{"formula": "iPrOH adsorbed on hydroxylated monoclinic HfO2(-111), with 2.3 terminal OH, 2.3 bridging OH and 2.3 H2O per nm²", "case": "coverage 0.76 × 10¹⁴ cm⁻², molecular state", "xc": "r²SCAN+rVV10", "shortest O_ads–Hf_surf bond distance [Å]": 2.31, "shortest O-H···O hydrogen bond length, from the adsorbate's H to the acceptor [Å]": 1.75, "largest Δr(O–H) upon adsorption [Å]": 0.024, "largest Δr(C–O) upon adsorption [Å]": 0.023}